Computed values

crystal; system; theory; remark; EB(O 1s) (adsorbate-free surface E_vac = 0, calibrated to one experimental line) [eV]; O 1s relative binding energy (substrate line set to zero) [eV]
dehydrated amorphous SiO2 with strained, exposed Si sites and 1.4 free OH/nm²; "O atom (in OH; bonded to H, and to Si of the surface; accepting an H bond from O, donating an H bond to O) of reacted H2O (split into OH (on Si) and H (on O)), coverage 0.69 per nm²"; PBEsol ΔSCF on r2SCAN+rVV10 geometries; "its lab check passed, but had no case like this; one small patch, and a learned potential made the glass; the surface is metastable, as it has a lower form; other products may be lower"; 538.87; 0.69
a-HfO2 functionalized with OH at 6.7 groups/nm²; "surface O atom (bonded to 2 H and Hf; donating an H bond to O; 0.1 Å below the adsorbate-free surface's top heavy atom) beside reacted SiCl4 (split into Cl3Si (on O) and Cl (on Hf)), coverage 0.84 per nm²"; HSE06 ΔSCF on r2SCAN+rVV10 geometries; "its lab check passed, but had no case like this; one small patch, and a learned potential made the glass; other products may be lower"; 538.94; 4.59